DFT results

r2SCAN predicts that Y₃RhZn₂ (No. 123) has a volume of 22 Å³ per atom.